In2Cu2Co2TiZr (P-4m2) by r2SCAN -> density of electronic states g(E) within roughly 0.2 eV on either side of the Fermi level 0.876 states/eV per atom
Hf-Nb-Pd compound HfNb5Pd2 (Immm), +2% equibiaxial strain in (100) by HSE06 -> density of electronic states g(E) within roughly 0.2 eV on either side of the Fermi level 0.844 states/eV per atom, strain-induced change in total energy 5.449 meV/atom, mean in-plane stress σ_∥ (positive = tensile) 2.185 GPa
ZnNiP (zinc nickel phosphide) (P4/nmm) by OFR2 -> density of electronic states g(E) within roughly 0.2 eV on either side of the Fermi level 0.413 states/eV per atom
zirconium(IV) telluride (ZrTe2) (R-3m) by r2SCAN+rVV10 -> density of electronic states g(E) within roughly 0.2 eV on either side of the Fermi level 0.217 states/eV per atom, average electron speed at the Fermi level 4.350 10⁵ m/s
YPd2AlGa2 (P-3m1) by WC -> density of electronic states g(E) within roughly 0.2 eV on either side of the Fermi level 0.486 states/eV per atom
Ru-Pb compound Ru5Pb3 (Cmmm) by LDA -> density of electronic states g(E) within roughly 0.2 eV on either side of the Fermi level 1.107 states/eV per atom, spin polarisation in the vicinity of the Fermi level -25.67 %, largest on-site spin moment 0.620 μB
Ti-Mo-Pt compound Ti2Mo2Pt (I4/mmm) by WC -> density of electronic states g(E) within roughly 0.2 eV on either side of the Fermi level 0.580 states/eV per atom
HfNbW2C4 (hafnium niobium tungsten carbide) (Cmmm) by optB88-vdW -> density of electronic states g(E) within roughly 0.2 eV on either side of the Fermi level 0.360 states/eV per atom
Ba-Zn-Ga compound BaZnGa (Imm2) by r2SCAN -> density of electronic states g(E) within roughly 0.2 eV on either side of the Fermi level 0.495 states/eV per atom, ħω_p (directional average) 2.524 eV, orientation-averaged ρλ product 36.15 10⁻¹⁶ Ω m²
Ni3In (Pm-3m) by PBEsol+SOC -> density of electronic states g(E) within roughly 0.2 eV on either side of the Fermi level 1.043 states/eV per atom, largest on-site spin moment 0.245 μB, maximum magnitude of the site-projected orbital moment 0.020 μB
Ge3Si2C (P3m1), +1% equibiaxial strain in (10-10) by LDA -> density of electronic states g(E) within roughly 0.2 eV on either side of the Fermi level 0.102 states/eV per atom, strain-induced change in total energy 2.141 meV/atom, mean in-plane stress σ_∥ (positive = tensile) 2.037 GPa
TaNiSi (F-43m), at 20 GPa by r2SCAN -> density of electronic states g(E) within roughly 0.2 eV on either side of the Fermi level 0.650 states/eV per atom, average electron speed at the Fermi level 4.238 10⁵ m/s, ħω_p (directional average) 5.078 eV, orientation-averaged ρλ product 8.784 10⁻¹⁶ Ω m²
hexagonal hafnium diboride, uniaxial strain ε = -1% along [1-100] by rSCAN -> density of electronic states g(E) within roughly 0.2 eV on either side of the Fermi level 0.090 states/eV per atom, strain-induced change in total energy 1.827 meV/atom, uniaxial stress (+ tensile, − compressive) -6.092 GPa
LaYRhCu (Amm2) by OFR2 -> density of electronic states g(E) within roughly 0.2 eV on either side of the Fermi level 0.677 states/eV per atom, average electron speed at the Fermi level 3.951 10⁵ m/s
SiSe2F5 (C2/m), +2.25% [100]/[010] shear strain by r2SCAN+D3(BJ) -> density of electronic states g(E) within roughly 0.2 eV on either side of the Fermi level 0.111 states/eV per atom, strain-induced change in total energy 0.808 meV/atom, shearing stress 0.732 GPa
Nb-Rh compound NbRh (P2/m), P = 12 GPa by optPBE-vdW -> density of electronic states g(E) within roughly 0.2 eV on either side of the Fermi level 0.972 states/eV per atom
Sc-Ir-In compound ScIr2In (Fm-3m) by TM -> density of electronic states g(E) within roughly 0.2 eV on either side of the Fermi level 0.173 states/eV per atom, average electron speed at the Fermi level 4.427 10⁵ m/s
Ir-Al compound IrAl3 (Pm-3n) by rVV10 -> density of electronic states g(E) within roughly 0.2 eV on either side of the Fermi level 0.201 states/eV per atom
TiRhGa (P63/mmc) by HSE06 -> density of electronic states g(E) within roughly 0.2 eV on either side of the Fermi level 0.449 states/eV per atom
Ta-Nb-W-Mo compound Ta2NbWMo2 (Cmmm) by PBEsol -> density of electronic states g(E) within roughly 0.2 eV on either side of the Fermi level 0.630 states/eV per atom, Voigt–Reuss–Hill shear modulus 87.71 GPa, Young's modulus E in the Hill approximation 235.3 GPa, ħω_p (directional average) 7.854 eV, orientation-averaged ρλ product 7.017 10⁻¹⁶ Ω m², ν_H 0.342
InAl2NAs2 (Cm), at 8 GPa by LDA -> density of electronic states g(E) within roughly 0.2 eV on either side of the Fermi level 0.087 states/eV per atom
orthorhombic black elemental phosphorus, +1.5% [100]/[001] shear strain by r2SCAN+D3(BJ) -> density of electronic states g(E) within roughly 0.2 eV on either side of the Fermi level 0.015 states/eV per atom, strain-induced change in total energy 0.886 meV/atom, shearing stress 0.973 GPa
anti-CdI2-type dititanium monoxide (P-3m1), under uniaxial strain of +2% in the [1-100] direction, other dimensions fixed by r2SCAN -> density of electronic states g(E) within roughly 0.2 eV on either side of the Fermi level 0.329 states/eV per atom, average electron speed at the Fermi level 4.164 10⁵ m/s, strain-induced change in total energy 5.240 meV/atom, uniaxial stress (+ tensile, − compressive) 6.803 GPa
Sr2Cu2HgO2Se2 (I4/mmm) by LDA (VWN) -> density of electronic states g(E) within roughly 0.2 eV on either side of the Fermi level 0.054 states/eV per atom
Zr3PdZn2 (P4mm) by LDA -> density of electronic states g(E) within roughly 0.2 eV on either side of the Fermi level 0.731 states/eV per atom
B4AlSb3As2 (Imm2) by HSE06 -> density of electronic states g(E) within roughly 0.2 eV on either side of the Fermi level 0.040 states/eV per atom
Sr-Ni-Sn compound SrNiSn3 (I4mm) by LDA -> density of electronic states g(E) within roughly 0.2 eV on either side of the Fermi level 0.328 states/eV per atom
Ta2Se (tantalum selenide) (P4/nmm), uniaxial strain ε = +2.4% along [100] by r2SCAN -> density of electronic states g(E) within roughly 0.2 eV on either side of the Fermi level 0.549 states/eV per atom
AlIn2PdPt2Ti3 (Amm2) by r2SCAN (remark: doubtful: the average over energy may be far from the value at the Fermi level itself, and can even change the other way) -> density of electronic states g(E) within roughly 0.2 eV on either side of the Fermi level 0.592 states/eV per atom
MgZr3N (magnesium zirconium nitride) (Pm-3m) by HSE06 -> density of electronic states g(E) within roughly 0.2 eV on either side of the Fermi level 0.363 states/eV per atom, Voigt–Reuss–Hill shear modulus 78.56 GPa, Young's modulus E in the Hill approximation 198.0 GPa, c11 238.8 GPa, c12 86.94 GPa, c44 80.35 GPa
SnPbSi2Te6 (P312) by rVV10 -> density of electronic states g(E) within roughly 0.2 eV on either side of the Fermi level 0.473 states/eV per atom
Hf2PdSb3 (hafnium palladium antimonide) (P-4m2) by PBEsol -> density of electronic states g(E) within roughly 0.2 eV on either side of the Fermi level 0.534 states/eV per atom, ħω_p (directional average) 3.845 eV, intraband plasma frequency ω_p (E ∥ ab) 4.550 eV, orientation-averaged ρλ product 20.17 10⁻¹⁶ Ω m², bulk resistivity × MFP, basal plane 15.20 10⁻¹⁶ Ω m²